Computed values

Formula; Space group; Case; Theory; Remark; Result
SnZrBa2O6; P4/mmm; biaxial ε∥ = -2.4%, (110) plane; SevenNet-0 (machine-learned potential); -; "energy relative to the unstrained cell 17.12 meV/atom; mean in-plane stress, positive in tension -7.930 GPa"
cinnabar-type HgSe; P3221; constrained to the HgS lattice; PBE+D3(BJ); -; lowest optical phonon at the zone centre (negative if imaginary) 37.24 cm⁻¹
CuZn2ScSe4; I-42m; -3% biaxial strain in the (001) plane; DFT (PBE); -; energy relative to the unstrained cell 8.353 meV/atom
Al2GaSb3; P3m1; +2.4% [0001] uniaxial strain; DFT (PBE); -; "lattice constant a 4.387 Å; lattice constant c 11.02 Å; density 4.419 g/cm³; mean distance to the nearest neighbour 2.702 Å; shortest distance from Ga to its first shell of neighbours 2.702 Å; longest distance from Ga to its first shell of neighbours 2.728 Å"
TiWO5; Pmm2; -0.8% uniaxial strain along [010]; DFT (PBE); -; calculated smallest direct gap 0.509 eV
In2Sc3N5; I4/mmm; biaxial ε∥ = +1.5%, (001) plane; PET-MAD-S 1.6 (machine-learned potential); -; volume 12.0 Å³ per atom
PbHgSSe; Pmm2; at 1.5 GPa; SCAN; -; "density of states within about 0.2 eV of the Fermi level 0.205 states/eV per atom; mean Fermi velocity 7.881 10⁵ m/s"
MgGeN2; R-3m; -; DFT (PBE); doubtful: the gap is so narrow that the bands may be inverted; hole mass (harmonic mean over directions) 1.027 m_e